Calculated properties

PBEsol predicts that a (100)-oriented surface of tetragonal Ba1 Bi2 Mn2 (#139) (6.8 Å slab) (remark: not the ground state) has a magnetic moment per atom of 1.17 Bohr magnetons per atom. r²SCAN+D3(BJ) predicts that cubic cesium hexachlororuthenate(IV) (#225) has a magnetic moment per atom of 0.22 Bohr magnetons per atom.